First-principles data

Formula & Case & Theory & Remark & Result \\
\hline
Mo-on-Mo(110) thermal ALD (first pulse: MoH2(C5H4Et)2, second pulse: O2) & doses: 10 Pa for 2 s then 100 Pa for 10 s, with 5 s purges & a mean-field microkinetic model on optB88-vdW//rev-vdW-DF2 (worse than guessing on published processes) & this model missed its lab check; the precursor already loosens a ligand as it lands; the model has no sink for the precursor's carbon, so any that stays limits growth; saturation is unsure, as dense layers rebuild the surface; no growth of Mo, with solid MoO2 favoured; that may be false, as this functional puts deposition too far uphill & net Mo growth per cycle (100 °C) 0.00 atoms/nm²; net Mo growth per cycle (200 °C) 0.00 atoms/nm²; net Mo growth per cycle (300 °C) 0.00 atoms/nm² \\
thermal AB-cycle ALD of Mo3Si (A = MoO2Br2, B = SiH3N(CH3)2) on Si-terminated Mo3Si(110) & doses: 10 Pa for 2 s then 100 Pa for 10 s, with 5 s purges & a mean-field microkinetic model on r2SCAN+rVV10//rev-vdW-DF2 (worse than guessing on published processes) & this model missed its lab check; some by-products' volatility is assumed; saturation is unsure, as dense layers rebuild the surface; no growth of Mo3Si, with solid SiO2 favoured; that may be false, as this functional puts deposition too far uphill & net Mo growth per cycle (200 °C) 0.00 atoms/nm²; net Si growth per cycle (200 °C) 0.00 atoms/nm²; net Mo growth per cycle (300 °C) 0.00 atoms/nm²; net Si growth per cycle (300 °C) 0.00 atoms/nm²; net Mo growth per cycle (400 °C) 0.00 atoms/nm²; net Si growth per cycle (400 °C) 0.00 atoms/nm² \\
thermal ALD of MoSi2 on Si-terminated tetragonal MoSi2(112) from Mo(CO)6, then SiH2I2 & doses: 10 Pa for 2 s then 100 Pa for 10 s, with 5 s purges & a mean-field microkinetic model on RPBE//rev-vdW-DF2 (worse than guessing on published processes) & this model missed its lab check; the model has no sink for the precursor's carbon, so any that stays limits growth; saturation is unsure, as dense layers rebuild the surface; no growth of MoSi2; that may be false, as this functional puts deposition too far uphill & net Mo growth per cycle (400 °C) 0.00 atoms/nm²; net Si growth per cycle (400 °C) 0.00 atoms/nm² \\